Calculated properties

| Crystal | Symmetry | Theory | Result |
|---|---|---|---|
| Ba1 Pd1 Te3 Th1 | Cmcm, #63 | r2SCAN+rVV10 | mean Bader charge on barium atoms 1.39 e; mean Bader charge on palladium atoms -0.41 e; mean Bader charge on thorium atoms 2.00 e; mean Bader charge on tellurium atoms -0.99 e |
| ordered CdTe0.25Se0.75 | R3m, #160 | r2SCAN+rVV10 | mean Bader charge on cadmium atoms 0.76 e; mean Bader charge on tellurium atoms -0.60 e; mean Bader charge on selenium atoms -0.81 e |
| Bi1 F4 | I4_1/amd, #141 | r²SCAN | mean Bader charge on bismuth atoms 2.61 e; mean Bader charge on fluorine atoms -0.65 e |
| Mg1 Sc1 Zn2 | Cmcm, #63 | r²SCAN | mean Bader charge on scandium atoms 1.42 e; mean Bader charge on magnesium atoms 1.50 e; mean Bader charge on zinc atoms -1.46 e |
| PdPtAg | P3m1 | r²SCAN | mean Bader charge on palladium atoms 0.00 e; mean Bader charge on platinum atoms -0.16 e; mean Bader charge on silver atoms 0.17 e |
| Ga7 Mg3 Pd4 | C2/m, #12 | r²SCAN | mean Bader charge on magnesium atoms 1.57 e; mean Bader charge on palladium atoms -1.22 e; mean Bader charge on gallium atoms 0.03 e |
| Cs2H2As2O7 | C2/c | r²SCAN | mean Bader charge on cesium atoms 0.91 e; mean Bader charge on hydrogen atoms 0.65 e; mean Bader charge on arsenic atoms 2.77 e; mean Bader charge on oxygen atoms -1.24 e |
| Ba2MgB2S6 | R-3m | r²SCAN | mean Bader charge on barium atoms 1.55 e; mean Bader charge on magnesium atoms 1.72 e; mean Bader charge on boron atoms 1.77 e; mean Bader charge on sulfur atoms -1.39 e |